Computed values

A (001)-oriented surface of Tl2Pb2Zr2TaNbO12 (Pm) was studied in r²SCAN (remark: perhaps lowered by a distortion), where its surface energy equals 0.80 J/m².
Within HSE06 with spin-orbit coupling where it matters, over all directions, SrCdO2 (R-3m) is found to have an electron effective mass of 0.30 electron masses.
Within r²SCAN, B2P2O7F2 (C2) is found to have a density of 2.66 g/cm³, an energy above competing phases of 17 meV/atom and a cohesive energy of 5.68 eV/atom.
Within r2SCAN+rVV10, Hg3As2Se6 (I-43m) is found to have a bulk modulus of 27 GPa.
ZnIn3SnN5 (P21) was studied in r2SCAN+rVV10, where its density equals 6.81 g/cm³, its energy above competing phases equals 7 meV/atom and its cohesive energy equals 3.85 eV/atom.
A (100)-oriented surface of Cs2Bi2V2WO12 (C2/c) was studied in GGA-PBEsol, where its surface energy equals 0.27 J/m².
The (110) surface of LiRu2Si (Fm-3m) was studied in r²SCAN, where its surface energy equals 1.94 J/m².
Within r²SCAN, PbTbF5 (P3m1) is found to have a formation energy of -3.59 eV per atom.
HoTaO3 (Ima2) was studied in r²SCAN, where its formation energy equals -3.33 eV per atom.
A (302)-oriented surface of PSe (P21/c) was studied in r2SCAN+rVV10, where its surface energy equals 0.15 J/m².
Within r²SCAN, Ti2Cu2Be15 (R-3m) is found to have a magnetic moment of 0.00 μB per atom.
CuBe4AlO6 (R-3m) (temperature: 300) was studied in r2SCAN+U, where its lattice thermal conductivity along c at 300 K by the Boltzmann equation in r2SCAN+U equals 42.88 W/(m K).